First-principles data

Calculations on C_Si–H complex near the SiO₂/Si(001) interface (model 3) (Si side of interface 1, d = 3.6 Å) with HSE (remark: one site in one model; not checked against measurements) yield a binding energy (positive if bound) relative to interstitial H 8.3 Å into the Si (Fermi level at the VBM of Si) of 0.72 eV, a binding energy (positive if bound) relative to interstitial H 8.3 Å into the Si (Fermi level at mid-gap of Si) of 1.28 eV and a binding energy (positive if bound) relative to interstitial H 8.3 Å into the Si (Fermi level at the CBM of Si) of 1.38 eV.